Calculated properties

decomposition of chemisorbed or physisorbed CH3CCHC(CH3)O to surface-bound CH3CCHCCH3 and O on Co/Si-terminated CoSi2(110); optB88-vdW//rev-vdW-DF2 (remark: not checked against measurements); reaction energy (each species adsorbed separately): -1.62 eV